{"formula": "ZB Al0.83Sc0.17N containing 4.17% gadolinium (cation basis)", "case": "stress-free, one quasi-random Al38Sc8Gd2N48 cell", "xc": "r2SCAN+rVV10", "Al effective coordination number": 4.0, "average bond distance of Al to its bonded neighbors [Å]": 1.907, "Sc effective coordination number": 4.0, "average bond distance of Sc to its bonded neighbors [Å]": 2.066, "Gd effective coordination number": 4.0, "average bond distance of Gd to its bonded neighbors [Å]": 2.212}
{"formula": "monoclinic gallium oxide", "case": "magnesium replacing gallium, charge 0, spin 1/2, on the Ga site with 6 O at a mean 2.00 Å, about C1 symmetry, nucleus: Mg with 6 O at 1.98 to 2.15 Å, part of the defect, 2.15 Å from the atom with the most spin", "xc": "HSE06", "remark": "the isotropic part lacks core polarization", "A_iso(²⁵Mg) [MHz]": 1.95, "²⁵Mg axial hyperfine parameter b (A∥ = a + 2b) [MHz]": -0.28}
{"formula": "orthorhombic nickel monosilicide (NiSi)", "sg": "Pnma", "case": "nickel–silicon divacancy", "xc": "r²SCAN", "remark": "not checked against measurements; a lower path may exist", "migration volume along c [Å³]": -4.0, "effective attempt frequency from the Vineyard formula, c direction [THz]": 450, "magnitude of the imaginary frequency at the saddle point along c [THz]": 2.8}
{"formula": "copper–niobium neutral-atom pair in isolation", "case": "lowest electronic state found, classical scattering by the repulsive part of the potential, Cu striking Nb at rest, by laboratory energy", "xc": "scalar-relativistic r2SCAN", "remark": "not checked against measurements", "elastic stopping cross section at 168 eV [eV Å²]": 312, "elastic stopping cross section at 505 eV [eV Å²]": 593, "elastic stopping cross section at 1684 eV [eV Å²]": 1120, "elastic stopping cross section at 5052 eV [eV Å²]": 1810}